Computed values

r2SCAN gives an additional cobalt atom in the amorphous Zn$_{2}$SiO$_{4}$ matrix (q = 0, average of the lowest-energy sites of the cells) (remark: this method missed its lab check; a learned potential made the glass; charge or spin leaves the guest in some cells) a separation of the cobalt atom from its closest neighbor of 1.93 Å.